DFT results

Pd on Pd(100) at +2% strain, at 400 K and 0.5 ML/s was studied in PBE, where its diffusion barrier on the terrace equals 0.750 eV and its energy barrier for descending a step equals 0.844 eV. Within VASP (PBE), gold deposited at 2 monolayers per second on the (100) surface of palladium held at 400 K and +2% strain is found to have a diffusion barrier on the terrace of 0.644 eV, an energy barrier for descending a step of 0.518 eV, a log10 of the number of islands per cm² of 12.77, a relative exposed seed area (1 ML deposited) of 3.70 % and a fraction of atoms exchanged into the seed layer of 1.40 %. Ag deposited on Ag(100) at 330 K at a rate of 2 ML/s was studied in PBE, where its diffusion barrier on the terrace equals 0.434 eV and its energy barrier for descending a step equals 0.500 eV. Rh deposited on Rh(100) at 530 K at a rate of 0.05 ML/s was studied in VASP (PBE), where its diffusion barrier on the terrace equals 0.800 eV, its energy barrier for descending a step equals 1.03 eV, its log10 of the number of islands per cm² equals 12.39, its relative exposed seed area (1 ML deposited) equals 30.9 % and its fraction of atoms exchanged into the seed layer equals 0.0 %.